Simulation summary

At the r²SCAN+rVV10 level, the band of the wag of NH2 bonded to two Si (one mode per cell) at the reacting site after the step N-H* + MoF6 → N-MoF5* + HF on β-Si3N4(0001) with 6.0 NH2 and 6.0 NH per nm² (1.5 nm² cell) (remark: not checked against measurements; other bonds also changed, which the equation doesn't show; the product may have lower forms) shows an absolute IR intensity A per cell (E-field perpendicular to the surface) of 17 km/mol. According to DFT-PBEsol, the band of the in-plane vibration of H bonded to three Ru (mixed with the up-and-down vibration of H bonded to three Ru; the higher in wavenumber of 2 such; one mode per cell) at the reacting site after the step BH3 → BH2* + H* on clean Ru(0001) surface (slab model with a cell area of 1.0 nm²) (remark: not checked against measurements; the product may have lower forms) has an absolute IR intensity A per cell (E-field perpendicular to the surface) of 0.2 km/mol. According to rev-vdW-DF2, the band of the Si-H stretch of SiH2 bonded to two O (2 modes per cell) at the reacting site after the step O-SiH2(NHtBu)* + H2O → O-SiH2(OH)* + tBuNH2 (earlier: SiH2(NHtBu)2 binds at O-H and loses NHtBu as tBuNH2) on amorphous InGaZnO4 surface with 6.9 OH groups per nm² (slab model with a cell area of 1.2 nm²) (remark: not checked against measurements; one small patch, and a learned potential made the glass; the product may have lower forms) has an absolute IR intensity A per cell (E-field perpendicular to the surface) of 20 km/mol. According to DFT-PBEsol, the band of the C-H stretch of CH bonded to two C and Ru (5 modes per cell) at the reacting site before the step O-Ru(C5H5)* + H2O + H2O → O-Ru(OH)* + CpH + H2O (earlier: RuCp2 binds at O-H and loses Cp as CpH) on OH-terminated α-cristobalite SiO2(101) with 4.9 single Si-OH groups per nm² (slab model with a cell area of 1.6 nm²) (remark: not checked against measurements) has an absolute IR intensity A per cell (E-field perpendicular to the surface) of 4.4 km/mol. According to DFT-PBEsol, the band of the O-H stretch of weakly hydrogen-bonded OH bonded to Al (one mode per cell) at the reacting site after the step O-H* + HfCl4 → O-HfCl3* + HCl on hydroxylated α-Al2O3(1-102), with 4.1 terminal OH and 4.1 bridging OH per nm² (1.2 nm² cell) (remark: not checked against measurements; the product may have lower forms) has an absolute IR intensity A per cell (E-field perpendicular to the surface) of 13 km/mol. At the DFT-PBEsol level, the band of the antisymmetric C-H stretch of CH3 bonded to Mo and Si (2 modes per cell) at the reacting site after the step SiMe3(NMe2) → SiMe3* + NMe2* on clean Mo(110) surface (slab model with a cell area of 1.1 nm²) (remark: not checked against measurements; the product may have lower forms) shows an absolute IR intensity A per cell (E-field perpendicular to the surface) of 0.0 km/mol. According to rev-vdW-DF2, the band of the C-C stretch of CH3 bonded to C (mixed with the rock of CH3 bonded to C; bend of CH bonded to two C and Ru; the lower in wavenumber of 2 such; one mode per cell) at the reacting site after the step O-H* + Ru(EtCp)(dmpd) → O-Ru(EtCp)* + Hdmpd (dmpd = 2,4-dimethylpentadienyl) on hydroxylated monoclinic HfO2(-111), with 2.3 terminal OH and 2.3 bridging OH per nm² (1.3 nm² cell) (remark: not checked against measurements; the product may have lower forms) has an absolute IR intensity A per cell (E-field perpendicular to the surface) of 0.0 km/mol. At the DFT-PBEsol level, the band of the rock of CH3 bonded to N (the highest in wavenumber of 3 such; one mode per cell) at the reacting site before the step NMe2* + H* → HNMe2 (earlier: HNMe2 dissociates at a bond to H) on clean Rh(111) surface (slab model with a cell area of 1.0 nm²) (remark: not checked against measurements) shows an absolute IR intensity A per cell (E-field perpendicular to the surface) of 0.7 km/mol. At the DFT-PBEsol level, the band of the antisymmetric Al-N stretch of NH bonded to three Al (one mode per cell) at the reacting site after the step N-H* + HfCl4 → N-HfCl3* + HCl on AlN(10-10) fully covered with Al–NH2 and N–H groups (one adsorbate per top-layer Al or N) (slab model with a cell area of 0.9 nm²) (remark: not checked against measurements; the product may have lower forms; less sure, as it couples to atoms that were held) shows an absolute IR intensity A per cell (E-field perpendicular to the surface) of 0.4 km/mol. At the rev-vdW-DF2 level, the band of the symmetric C-H stretch of CH2 bonded to C and N (the lower in wavenumber of 2 such; one mode per cell) at the reacting site after the step Hf(NEtMe)4 → Hf(NEtMe)3* + NEtMe* on bare Ge(100), with buckled dimers (p(2×2)) (1.3 nm² cell) (remark: not checked against measurements; the product may have lower forms) shows an absolute IR intensity A per cell (E-field perpendicular to the surface) of 20 km/mol. According to DFT-PBEsol, the band of the antisymmetric Ge-H stretch of GeH2 bonded to Ge and Si (one mode per cell) at the reacting site after the step Ge2H6(g) → Ge2H5* + H* (at the two atoms of one dimer (bare Si and bare Si)) on otherwise hydrogen-saturated 2×1 silicon (001) surface (slab model with a cell area of 2.4 nm²) (remark: not checked against measurements; the product may have lower forms; rough, from few k-points) has an IR intensity per cell summed over both in-plane directions of 130 km/mol. According to DFT-PBEsol, the band of the Hf-O stretch of O bonded to Hf and three Zr (mixed with the Zr-O stretch of O bonded to Hf and three Zr; Zr-O stretch of O bonded to Hf and Zr; one mode per cell) at the reacting site before the step O-H* + O-HfCl3* → (O)2HfCl2* + HCl (earlier: HfCl4 binds at O-H and loses Cl as HCl) on ZrO2(-111) (monoclinic, hydroxylated, 4.5 bridging OH/nm²) (slab model with a cell area of 1.3 nm²) (remark: not checked against measurements; less sure, as it couples to atoms that were held) has an absolute IR intensity A per cell (E-field perpendicular to the surface) of 50 km/mol. At the r²SCAN+rVV10 level, the band of the Ge-H stretch of GeH bonded to Ge and two Si (one mode per cell) at the reacting site before the step Si-H* + MoO2Cl2 → Si-MoO2Cl* + HCl on Si0.5Ge0.5(100)-(2×1):H (one H bonded to each dimer atom) (slab model with a cell area of 1.2 nm²) (remark: not checked against measurements; one random arrangement of the alloy) shows an absolute IR intensity A per cell (E-field perpendicular to the surface) of 16 km/mol. At the r²SCAN+rVV10 level, the band of the C-C stretch of CH bonded to two C (the 2nd highest in wavenumber of 4 such; 2 modes per cell) at the reacting site after the step RuCp2 → Ru(C5H5)* + C5H5* on bare Al(111) (1.1 nm² cell) (remark: not checked against measurements; the product may have lower forms) shows an absolute IR intensity A per cell (E-field perpendicular to the surface) of 0.1 km/mol. According to r²SCAN+rVV10, the band of the bend of SiH bonded to two Ge and Si (2 modes per cell) at the reacting site after the step Si2H6(g) → Si2H5* + H* (at the two atoms of one dimer (bare Si and bare Si)) on Si0.25Ge0.75(001)-2×1 (clean) (slab model with a cell area of 2.5 nm²) (remark: not checked against measurements; the product may have lower forms) has an absolute IR intensity A per cell (E-field perpendicular to the surface) of 0.2 km/mol. According to DFT-PBEsol, the band of the O-H stretch of OH bonded to Hf and La (one mode per cell) at the reacting site after the step O-H* + O-HfCl3* → (O)2HfCl2* + HCl (earlier: HfCl4 binds at O-H and loses Cl as HCl) on hydroxylated hexagonal La2O3(0001), with 10.0 OH per nm² (1.2 nm² cell) (remark: not checked against measurements; one of several forms of this termination; the product may have lower forms; rough, from few k-points) has an IR intensity per cell summed over both in-plane directions of 15 km/mol.